First-principles data

Compound & Symmetry & Case & Theory & Remark & Substitution energy E$_{sub}$ [eV] \\
\hline
PbFCl-type ZrOS & - & Sc-for-Zr substitution (Sc$_\text{Zr}$), site fraction 1/8 & DFT-PBE & doubtful: it includes the strain energy of another functional's geometry & 0.9 \\
InAlN$_2$ & P3m1 & Pb-for-In substitution (Pb$_\text{In}$) (site 3 of 3), site fraction 1/9 & DFT-PBEsol & - & 2.4 \\
Al$_3$PSb$_2$ & I-4m2 & Ge-for-P substitution (Ge$_\text{P}$), site fraction 1/5 & PET-OMat-S (machine-learned potential) & - & 1.3 \\
GeS & - & I-for-S substitution (I$_\text{S}$) in a sheet, site fraction 1/16 & SevenNet-0 (machine-learned potential) & - & 0.1 \\
C & - & P on a lattice site (P$_\text{C}$) in a sheet, site fraction 1/32 & PET-OMat-S+D3(BJ) (machine-learned potential) & - & 2.6 \\
Ta$_2$O$_5$ & Cmmm & Hf-for-Ta substitution (Hf$_\text{Ta}$), site fraction 1/8 & PET-OMat-S (machine-learned potential) & - & -0.2 \\
wurtzite InN & P63mc & Ge substituting for In, 1 in 18 & DFT (LDA) & doubtful: it includes the strain energy of another functional's geometry & -0.4 \\
cubic Li3Bi & Fm-3m & Pb substituting for Li (next to 4 Bi and 4 Li), 1 in 24 & SevenNet-0 (machine-learned potential) & - & 1.4 \\
PtMn & P4/mmm & Fe substituting for Mn, 1 in 16 & PET-OMat-S (machine-learned potential) & - & 0.5 \\
Li$_2$AgAl & F-43m & Zn-for-Al substitution (Zn$_\text{Al}$), site fraction 1/8 & DFT-PBEsol & - & 0.2 \\
TaPtS$_3$Se & P3m1 & N-for-S substitution (N$_\text{S}$) (site 2 of 3), site fraction 1/12 & PW91 & doubtful: it includes the strain energy of another functional's geometry & 3.0 \\
Ga$_3$Nb$_3$N$_8$ & Pm & Sn-for-Ga substitution (Sn$_\text{Ga}$) (site 2 of 3), site fraction 1/6 & PW91 & doubtful: it includes the strain energy of another functional's geometry & 1.8 \\
Sc$_3$TiN$_4$ & Pm-3m & Pb-for-Ti substitution (Pb$_\text{Ti}$), site fraction 1/4 & MACE-MPA-0 (machine-learned potential) & - & 5.8 \\
In$_5$AlAs$_6$ & P1 & Mg-for-In substitution (Mg$_\text{In}$) (site 2 of 5), site fraction 1/20 & DFT-PBEsol & doubtful & 0.0 \\
libethenite (HCu$_2$PO$_5$) & - & Cl-for-O substitution (Cl$_\text{O}$) (site 2 of 4), site fraction 1/20 & DFT-r2SCAN & doubtful: it includes the strain energy of another functional's geometry & 2.4 \\
InGa$_3$N$_4$ & P-43m & Zn-for-In substitution (Zn$_\text{In}$), site fraction 1/4 & DFT-PBE & - & 0.8 \\
Ge3Si3N8 & Pm & Ga substituting for Ge (site 3 of 3), 1 in 6 & DFT-r2SCAN & doubtful: it includes the strain energy of another functional's geometry & 1.1 \\
tetragonal HfO$_2$ & - & Ta-for-Hf substitution (Ta$_\text{Hf}$), site fraction 1/8 & RPBE & doubtful: it includes the strain energy of another functional's geometry & 3.4 \\
W4SSe7 & P3m1 & Fe substituting for W (site 1 of 4), 1 in 12 & DFT (LDA) & doubtful: it includes the strain energy of another functional's geometry & 2.1 \\
In2SeS & - & As substituting for Se in a sheet, 1 in 8 & SevenNet-l3i5+D3(BJ) (machine-learned potential) & - & 1.3 \\
YGa2N3 & P3m1 & Mn substituting for Ga (site 2 of 2), 1 in 8 & DFT-r2SCAN & - & 0.9 \\
NbWMo & P3m1 & Pb-for-Nb substitution (Pb$_\text{Nb}$), site fraction 1/9 & r2SCAN+SOC & doubtful: it includes the strain energy of another functional's geometry & 2.7 \\
ThNi$_2$ & Fd-3m & Pt-for-Ni substitution (Pt$_\text{Ni}$), site fraction 1/16 & DFT-PBEsol & - & -1.1 \\
Cu3SSe2 & Cmcm & P substituting for Se, 1 in 12 & DFT-PBE & - & 0.3 \\